DFT-r2SCAN predicts that GaNi₆Zr₂ [#164] has a cell volume per atom of 13.3 Å3/atom.

DFT-r2SCAN predicts that PdLaGeSi [#63] has an ε_1 at 633 nm of -0.44 and an imaginary part of the dielectric function at 633 nm of 17.

r²SCAN+U predicts that V₅MgO₁₀ [#1] has a shear modulus μ of 64.0 GPa, an E-modulus of 168 GPa, a Poisson's ratio (μ) of 0.32, a mass per unit volume of 4.14 g cm⁻³, an incompressibility K of 147 GPa and an elastic anisotropy (universal index) of 0.93.

DFT-r2SCAN predicts that Al₂TiGe [#139] has an interband ε_2 at 3 eV of 26 and an interband ε_2 at 5 eV of 17.